We ran r2SCAN with HSE06 band edges on a substitutional fluorine impurity at the oxygen site (F_O) in α-zirconium tungstate (Wyckoff position 4a (0.48, 0.48, 0.48)) and found that its emission FWHM at 300 K for hole capture in charge state 0 is 0.66 eV.

We ran r2SCAN+rVV10 with HSE06 band edges on a substitutional sodium impurity at the barium site (Na_Ba) in monoclinic barium chloroplatinate in C2/c, monoclinic (in equilibrium with the host's decomposition products) (remark: further charges may be stable) and found that its E_form (EF at midgap) is 1.11 eV.

When Ta at infinite dilution in CsCl-type ruthenium aluminide is calculated with r2SCAN (remark: it replaces Al; with a chemical potential of -1.42 eV for the replaced atom), the solution energy relative to the elemental solute is -1.98 eV.

We ran r2SCAN+rVV10 with HSE06 band edges on cerium substituting for bismuth in orthorhombic B5 Bi3 O12 in Pnma (Wyckoff position 8d at (0.01, 0.51, 0.6)) and found that its (0/+) level relative to the valence band maximum is 2.08 eV, its (0/+) level's depth below the conduction band minimum is 2.62 eV, its (−/0) level relative to the valence band maximum is 4.20 eV and its (−/0) level's depth below the conduction band minimum is 0.50 eV.